{"compound": "Ba₂ZrTiO₆", "space_group": "Fm3̄m", "method": "DFT-PBEsol", "net magnetic moment [μB per atom]": 0.00}
{"compound": "Mg₂CdF₆", "space_group": "P3̄1m", "method": "DFT-r2SCAN", "net magnetic moment [μB per atom]": 0.00}
{"compound": "water", "space_group": "Pca2₁", "method": "r2SCAN+rVV10", "net magnetic moment [μB per atom]": 0.00}
{"compound": "Ba(SeH)I", "space_group": "Pnma", "method": "r2SCAN+rVV10", "net magnetic moment [μB per atom]": 0.00}
{"compound": "Cs2Sn2BrCl5", "space_group": "Pmc21", "method": "r2SCAN+rVV10", "net magnetic moment [μB per atom]": 0.00}
{"compound": "CeRhPt4Si", "space_group": "P4/mmm", "method": "DFT-PBEsol", "net magnetic moment [μB per atom]": 0.00}
{"compound": "BiSbTe", "space_group": "P4/nmm", "method": "r2SCAN+rVV10", "net magnetic moment [μB per atom]": 0.00}
{"compound": "RuRhSb₂", "space_group": "Pmc2₁", "method": "DFT-r2SCAN", "net magnetic moment [μB per atom]": 0.00}
{"compound": "CdP4", "space_group": "P21/c", "method": "r2SCAN+rVV10", "net magnetic moment [μB per atom]": 0.00}
{"compound": "Mg2Al", "space_group": "P-62m", "method": "DFT-r2SCAN", "net magnetic moment [μB per atom]": 0.00}
{"compound": "K₂Na(IO₃)₃", "space_group": "P3c1", "method": "DFT-r2SCAN", "net magnetic moment [μB per atom]": 0.00}
{"compound": "Er4Al2O9", "space_group": "P21/c", "method": "DFT-r2SCAN", "remark": "4f moments left out", "net magnetic moment [μB per atom]": 0.00}
{"compound": "K₂CdI₂F₂", "space_group": "I4/mmm", "method": "vdW-DF3-opt2", "net magnetic moment [μB per atom]": 0.00}
{"compound": "PdSbAs", "space_group": "P2₁3", "method": "DFT-r2SCAN", "net magnetic moment [μB per atom]": 0.00}
{"compound": "Y₂BeMoO₇", "space_group": "Cm", "method": "DFT-r2SCAN", "net magnetic moment [μB per atom]": 0.00}
{"compound": "GeAs₂Te₄", "space_group": "R3̄m", "method": "optB86b-vdW", "net magnetic moment [μB per atom]": 0.00}
{"compound": "KBeSb", "space_group": "P4/nmm", "method": "DFT-HSE06", "net magnetic moment [μB per atom]": 0.00}
{"compound": "Li₂SO₄·H₂O", "space_group": "P2₁", "method": "r2SCAN+rVV10", "net magnetic moment [μB per atom]": 0.00}
{"compound": "Sr₂As", "space_group": "I4/mmm", "method": "r2SCAN+rVV10", "net magnetic moment [μB per atom]": 0.00}
{"compound": "Sc₃Ir₃SnP₂", "space_group": "P6̄m2", "method": "DFT-r2SCAN", "net magnetic moment [μB per atom]": 0.00}
{"compound": "Na4In2O", "space_group": "Cmmm", "method": "DFT-r2SCAN", "net magnetic moment [μB per atom]": 0.00}
{"compound": "LaNi2P2", "space_group": "I4/mmm", "method": "r2SCAN+rVV10", "net magnetic moment [μB per atom]": 0.00}
{"compound": "HfTiCF₂", "space_group": "P3m1", "method": "r2SCAN+rVV10", "net magnetic moment [μB per atom]": 0.00}
{"compound": "Tl₂CdAs₂Te₅", "space_group": "R3m", "method": "DFT-r2SCAN", "net magnetic moment [μB per atom]": 0.00}